| crystal | system | functional | remark | electron affinity [eV] |
|---|---|---|---|---|
| Mo₂SeS₃ | 2D slab, -1.2% uniaxial strain along a shortest lattice vector | GGA-PBEsol | doubtful | 3.80 |
| Sb2S3 | sheet, +1.6% uniaxial strain along a shortest lattice vector, other dimensions held | PBE+D4 | - | 5.12 |
| Bi₂Te₂S | 2D slab | PBE0@PBE | - | 4.12 |
| W2S3Se | sheet | GGA-PBEsol | doubtful | 3.53 |
| In₂GaSb₃S₉ | 2D slab | HSEsol | doubtful | 4.44 |
| NiI2 | sheet | HSE06 hybrid DFT | - | 3.97 |
| Ga3N3H2 | sheet | HSE06@PBE | doubtful | 0.97 |
| HfZrSe4 | sheet | DFT-LDA | - | 5.38 |
| HfSSe | 2D slab | HSE06@PBE | - | 4.60 |
| SnSSe | 2D slab | HSEsol | doubtful | 5.16 |
| Ti2S3Se | sheet | DFT-LDA | - | 6.09 |
| AlS | sheet | GGA-PBEsol | - | 4.16 |
| Sn₃GeS₈ | 2D slab, +1% uniaxial strain along a shortest lattice vector | GGA-PBEsol | - | 5.53 |
| Ge₂SSe | 2D slab, +1% biaxial strain in its plane | HSE06 hybrid DFT | - | 3.11 |
| ZrSnSSe3 | sheet | HSE06 hybrid DFT | doubtful | 5.80 |
| PdPtSe2S2 | sheet, +0.75% uniaxial strain along a shortest lattice vector | GGA-PBE | - | 4.25 |
| BiSbIBr5 | sheet, +0.75% biaxial strain in its plane | DFT-LDA | doubtful | 4.71 |
| SnGeBi₄Se₈ | 2D slab | HSE06 hybrid DFT | - | 4.81 |
| MoSe2 | sheet | HSE06@PBE | - | 3.48 |
| palladium selenite | 2D slab | DFT-LDA | - | 4.41 |
| WSSe | 2D slab, -2.4% biaxial strain in its plane | GGA-PBE | doubtful | 3.84 |
| manganese(II) iodide | 2D slab | HSE06 hybrid DFT | not the ground state | 3.18 |
| AlNbAs₂I₂ | 2D slab | HSE06@PBE | doubtful | 4.81 |
| BiSbS3 | sheet | rSCAN | doubtful | 5.34 |